Calculated properties

r2SCAN gives the (11-20) facet of FeSb2Zr6 in P-62m (terminated by 2 Zr, with FeSb2 beneath) a work function φ of 3.46 eV.